- CsPbI2Br (space group Pnma): MS2 enthalpy of formation -1.14 eV per atom
- orthorhombic CaZrO3 (space group Pnma): DFT-r2SCAN unit cell dimension a 5.771 Å, unit cell dimension b 8.013 Å, unit-cell edge length c 5.579 Å [lab value: a = 4.02 Å (perovskite, pseudocubic cell, on the paper's own axes)]